Simulation summary

* MnFe4SiB2 in I4/mcm: DFT (PBEsol) mean spin polarisation of the phonon-limited current 48 %, maximum spin polarization of the phonon-limited current over all directions 52 %, abs(mean current spin polarization), e–ph scattering only 48 %, phonon-limited resistivity along the most conductive direction at 300 K 58.33 uOhm cm
* FeIr2 in Immm: DFT (PBEsol) mean spin polarisation of the phonon-limited current 19 %, maximum spin polarization of the phonon-limited current over all directions 29 %, abs(mean current spin polarization), e–ph scattering only 19 %, phonon-limited resistivity along the most conductive direction at 300 K 11.54 uOhm cm